Computed values

According to AMSET without the carriers' screening of phonons (r2SCAN's bands fitted to HSE06's, with spin-orbit coupling), MgZn<sub>2</sub>O<sub>3</sub> [Cmc2<sub>1</sub>, #36] has a hole mobility at 900 K (AMSET) of 1 cm2/V·s, a maximum p-type power factor at 900 K from AMSET of 5.3 μW/(cm K²), a S (AMSET, p = 10¹⁹ cm⁻³, T = 900 K) of 624 μV K⁻¹, a dimensionless figure of merit at 900 K, optimized over hole concentration, for an assumed phonon thermal conductivity of 0.42, a second-best-axis μ<sub>p</sub> at 900 K computed with AMSET of 1 cm2/V·s and an intrinsic hole–polar-phonon scattering rate at 900 K of 705.2 per ps.
At the r2SCAN level, Cs3BS3 [P21/c] shows a r2SCAN-BTE κ<sub>l</sub> ∥ a at 300 K of 0.28 W/(m K), a κ<sub>ph</sub>(300 K) parallel to b from the Peierls–Boltzmann equation at the r²SCAN level of 0.39 W/(m K), a κ<sub>L</sub>,c(300 K) from DFT (r2SCAN) + phonon BTE of 0.34 W/(m K), a Λ<sub>50</sub> at 300 K (phonon BTE, r2SCAN) of 11.8 nm, a mean κ<sub>lat</sub> at 300 K with no phonon–isotope scattering (r2SCAN phonon BTE) of 0.34 W/(m K) and a four-phonon contribution to the total scattering rate of heat-carrying phonons at 300 K (BTE, r2SCAN) of 15.8 %.
At the r2SCAN level, Ga<sub>3</sub>VO<sub>7</sub> [R3m, #160] shows a static dielectric constant κ of 9.9.
According to HSE06+D3, Pb<sub>2</sub>Bi<sub>2</sub>Se<sub>5</sub> [P-3m1, #164] has a net spin moment of 0.00 Bohr magnetons per atom.
At the r2SCAN level, InI<sub>2</sub> [Pnna, #52] shows an electron effective mass of 0.65 m0.
According to r2SCAN, YRh<sub>2</sub>Si [Fm-3m, #225] has a maximum atomic magnetic moment μ<sub>max</sub> of 0.36 μ_B, a volume magnetization μ<sub>0M</sub> of 0.14 T, an absolute spin polarisation at the Fermi level of 31 % and an energetic preference for ferromagnetism over the lowest-lying alternative ordering of 12 meV per magnetic atom.
According to r2SCAN, the (10-1) surface plane of PdSnAs [P2<sub>1</sub>/c, #14] has a surface energy per unit area of 0.80 J m⁻².
According to r2SCAN, Ti<sub>4</sub>O<sub>5</sub> [I4/m, #87] has a formation energy per atom of -2.95 eV/atom.
According to phonons alone in r2SCAN, at 300 K, Sr<sub>3</sub>MgZn<sub>3</sub> [Imm2, #44] (spin-orbit: if heavy) has a ρ<sub>ph</sub>(300 K) from r2SCAN with any SOC correction of 48.04 μΩ·cm and an electronic mean free path ℓ at T = 300 K from r²SCAN, with any spin–orbit coupling correction included of 3.8 nm.
According to HSE06, Bi<sub>2</sub>SeS<sub>2</sub> [R-3m, #166] has a computed minimum direct band gap of 1.35 eV.
At the r2SCAN level, CsTlPb [Cm, #8] shows a lowest Drude plasma frequency in any crystal direction of 0.50 eV, a free-carrier plasma frequency along the direction where it is highest of 4.92 eV, an ω<sub>p</sub>,a of 0.68 eV, a b-axis plasma frequency of 4.92 eV, a plasma frequency for light polarized along c of 0.90 eV and an rms Fermi velocity of 6.16 10⁵ m/s.
According to r2SCAN, AlN [Fm-3m] has a largest eigenvalue of κ<sub>lat</sub> (r2SCAN, phonon BTE, T = 300 K) of 75.33 W/(m K).
According to r2SCAN+U, RbMgNiF6 [Imma] has a maximum atomic magnetic moment μ<sub>max</sub> of 0.89 μ_B, a volume magnetization μ<sub>0M</sub> of 0.00 T and an energetic preference for ferromagnetism over the lowest-lying alternative ordering of -32 meV per magnetic atom.
According to r2SCAN, ordered Mg<sub>0.75</sub>Cd<sub>0.25</sub>S [P-43m, #215] has a mass density of 2.79 g/cc, a signed distance to the hull of all other phases (positive above) of 24 meV atom⁻¹ and a cohesive energy (E<sub>coh</sub>) of 3.69 eV/atom.
According to an optimally tuned hybrid with spin-orbit coupling, BeSnAsP [Cc, #9] has a computed band gap of 1.38 eV.
According to r2SCAN, the (100) surface plane of Cu<sub>7</sub>Ag [Fm-3m, #225] has a surface energy per unit area of 1.52 J m⁻².
At the r2SCAN level, YMg2In3 [P4/mmm] (spin-orbit: if heavy) shows a r2SCAN resistivity of a square wire of width 8 nm at 300 K, including any spin-orbit correction of 35.4 μΩ·cm.
At the r2SCAN level, BaIn<sub>5</sub> [P6/mmm, #191] shows a bulk modulus B of 34 GPa.
According to HSE06, LiGd<sub>2</sub>RuO<sub>6</sub> [P2<sub>1</sub>/c, #14] has a computed minimum direct band gap of 2.68 eV.
According to r2SCAN, Sc3IrZn2 [Cmmm] has an intermediate-to-maximum principal plasma frequency ratio of 0.92, a flat-surface solar absorptance of 46 %, a visible light transmittance of a film 10 nm thick of 31 %, a −Re(ε)/Im(ε) at a wavelength of 633 nm of 0.09, a reflectivity at 633 nm of 52 % and an absolute reflectance anisotropy between polarizations at 633 nm of 8 points.
According to B3LYP, Y<sub>2</sub>ScN<sub>3</sub> [P-3m1, #164] has an average volume per atom of 13.8 Å³/atom.
According to r2SCAN, Ti8CN2 [C2/m] has an electrical resistivity due to phonon scattering at 300 K in the direction of highest conductivity (r²SCAN plus any spin-orbit coupling correction) of 72.78 μΩ·cm.
According to r2SCAN, the (111) surface of ZrTa3B4 [Pmm2] has a surface energy per unit area of 3.11 J m⁻².
According to r2SCAN, ordered In<sub>1.5</sub>Ga<sub>0.5</sub>O<sub>3</sub> [Ia-3, #206] has a static dielectric constant κ of 11.3.
At the first-order quasi-harmonic phonons in HSE06 (with r2SCAN's k-mesh correction) level, Mg<sub>2</sub>CdO<sub>3</sub> [P-3m1, #164] shows a HSE06 volume at 300 K including vibrational effects of 10.70 Å³/atom and an absolute ratio of negative- to positive-Grüneisen mode contributions to thermal expansion at 300 K (HSE06) of 0.00 %.
According to r2SCAN+DMFT at 600 K with a fixed double counting, paramagnetic, with an assumed rate for phonons, Nd2CoN3 [Immm] has a DMFT resistivity at 600 K of 259 μΩ·cm and a S (DMFT, 600 K) of 38.6 μV K⁻¹.
According to AMSET without the carriers' screening of phonons (r2SCAN's bands fitted to HSE06's, with spin-orbit coupling), MgCd3Te4 [Amm2] has an electron mobility at 600 K (AMSET) of 163 cm2/V·s, an AMSET-calculated power factor (PF) at 600 K, maximised over electron concentration of 4.1 μW/(cm K²), a S (AMSET, n<sub>e</sub> = 10¹⁹ cm⁻³, T = 600 K) of -146 μV K⁻¹, a peak dimensionless figure of merit for electron carriers at 600 K with an assumed phonon thermal conductivity κ<sub>ph</sub> of 0.21, an AMSET electron mobility along the second-best axis at 600 K of 165 cm2/V·s and an electron POP scattering rate at 600 K (undoped crystal) of 73.9 per ps.
According to r2SCAN, the (20-3) surface plane of Pd<sub>5</sub>Si [C2/m, #12] (remark: perhaps lowered by a distortion) has a surface energy per unit area of 1.56 J m⁻².
According to DD-r2SCANH, Th2S3-type Ti2O3 [Pnma] has a computed band gap of 0.57 eV. Measurements on Ti2O3 (corundum, R-3c) find a band gap of 0.1 eV (approximate, low-temperature insulating phase).
According to r2SCAN+rVV10, CsHoCdTe<sub>3</sub> [Cmcm, #63] has a shear modulus of 15 GPa and a Young modulus of 37 GPa.
According to Boltzmann equation in the hybrid HSE06, with Mg's mass set to 200, MgPt<sub>3</sub>O<sub>6</sub> [Cmmm, #65] (temperature: 300, mass of: Mg, mass: 200.0) has an off-diagonal share of the phonon thermal conductivity at 300 K in an HSE06 BTE calculation with the mass of one atomic species changed of 1.00 %, a Γ<sub>4ph</sub>/Γ<sub>total</sub> of heat-carrying modes (300 K, BTE, HSE06, modified mass for one element) of 12.0 %, a 50% heat accumulation mean free path Λ<sub>50</sub> at 300 K from the Boltzmann transport equation (HSE06, mass substitution on one element) of 32.4 nm, a lattice thermal conductivity along the a axis at 300 K from the Boltzmann transport equation using HSE06, with the mass of one element altered of 14.79 W/(m K), a κ<sub>ph</sub>,b (300 K, HSE06 BTE, modified mass for one atomic species) of 11.96 W/(m K) and a κ<sub>ph</sub> parallel to c at 300 K from the Peierls–Boltzmann equation at the HSE06 level, with one element assigned a different mass of 26.96 W/(m K).
According to r2SCAN, ordered Ga<sub>0.75</sub>Al<sub>0.25</sub>N [Cm, #8] has a static dielectric constant κ of 9.4.